{"formula": "ZnInGaO4", "sg": "R3m", "case": "Ca on In's site", "xc": "r2SCAN", "nearest-neighbor Ca-O distance (charge state 0) [Å]": 2.30, "distance of the Ca atom from the lattice site, charge 0 [Å]": 0.02, "nearest-neighbor Ca-O distance (charge state -1) [Å]": 2.32, "distance of the Ca atom from the lattice site, charge -1 [Å]": 0.00}
{"formula": "B-Ta2O5", "sg": "C2/c", "case": "Ca on Ta's site", "xc": "HSE06", "nearest-neighbor Ca-O distance (charge state -1) [Å]": 2.12, "distance of the Ca atom from the lattice site, charge -1 [Å]": 0.32, "nearest-neighbor Ca-O distance (charge state -2) [Å]": 2.16, "distance of the Ca atom from the lattice site, charge -2 [Å]": 0.13, "nearest-neighbor Ca-O distance (charge state -3) [Å]": 2.14, "distance of the Ca atom from the lattice site, charge -3 [Å]": 0.09}
{"formula": "Dy2O3", "sg": "Ia-3", "case": "Ca on Dy's site, on the 8a site with 6 O neighbours at a mean 2.28 Å", "xc": "HSE06", "nearest-neighbor Ca-O distance (charge state +2) [Å]": 2.19, "distance of the Ca atom from the lattice site, charge +2 [Å]": 0.38, "nearest-neighbor Ca-O distance (charge state +1) [Å]": 2.21, "distance of the Ca atom from the lattice site, charge +1 [Å]": 0.33, "nearest-neighbor Ca-O distance (charge state 0) [Å]": 2.27, "distance of the Ca atom from the lattice site, charge 0 [Å]": 0.09}